Calculated properties

[LDA (VWN)] ilmenite-type magnesium metasilicate (remark: doubtful: it includes the strain energy of another functional's geometry): ΔE relative to Cmcm = -119.0 meV per atom
[WC] zirconium monosilicide (Fm-3m) (remark: doubtful: it includes the strain energy of another functional's geometry): ΔE relative to Cmcm = 266.0 meV per atom
[hybrid DFT (HSE06)] wolframite-type magnesium molybdate (P2/c) (remark: doubtful: it includes the strain energy of another functional's geometry): ΔE relative to Cmcm = 25.10 meV per atom
[HISS] nickel monoboride (Pnma) (remark: doubtful: it includes the strain energy of another functional's geometry): ΔE relative to Cmcm = 18.65 meV per atom